PdNi2 (space group P-3m1) / DFT-PBE / ΔEf 0.07 eV atom⁻¹
Ge4SSe3 (space group Pm) / DFT (LDA) (remark: doubtful: it includes the strain energy of another functional's geometry) / ΔEf -0.24 eV atom⁻¹
ordered In0.8Ga0.2Sb (space group Cm) / PET-OMat-S (machine-learned potential) / ΔEf -0.11 eV atom⁻¹
Al1 Bi1 O3 (space group P4mm) / DFT-PBEsol / ΔEf -2.20 eV atom⁻¹